DFT (r2SCAN) run on HfMn₄Ga (F4̄3m, cubic) finished: largest local spin moment inside an integration sphere = 2.72 μ_B, energy change from the most favourable altermagnetic order to the most favourable competing order = -95 meV per magnetic atom